Crystal, Space group, Theory, Result
Li2UNb3N6, C2/m, r2SCAN meta-GGA, mean atomic volume 10.9 Å3/atom
orthorhombic Y3Ge7, Cmmm, r2SCAN meta-GGA, shear modulus μ 40.5 GPa; Young modulus 104 GPa; transverse contraction ratio 0.28; density ρ 6.22 g/cm³; bulk modulus B 78.0 GPa; universal anisotropy factor AU 0.67
monoclinic NaNi2(SeO4)2(OH)·H2O, Cm, HSE06 hybrid DFT, largest magnitude of the magnetisation integrated over one Ni-centred atomic sphere 1.72 Bohr magnetons
tetragonal Y5InSn2, I4/mcm, r2SCAN meta-GGA, "ε″ (interband, 0.5 eV) 49; ε″ (interband, 0.75 eV) 36; ε″ (interband, 1 eV) 29; ε″ (interband, 1.25 eV) 26; ε″ (interband, 1.5 eV) 19; ε″ (interband, 2 eV) 12"